DFT results

InAlP2 (P-4m2) with Cd on 3.12% of the Al sites (3.4×10²⁰ cm⁻³) (ordered alloy, periodic array of neutral dopants, at the undoped r2SCAN lattice, no spin-orbit coupling) was studied in LAK on r²SCAN geometries (remark: not checked against measurements), where its rigid-band Fermi energy measured downward from the valence band edge of the dopant-free host at matched hole density equals 0.142 eV and its rigid-band density of states at the Fermi level of the undoped host at the same hole concentration equals 4.5e+21 per eV per cm³.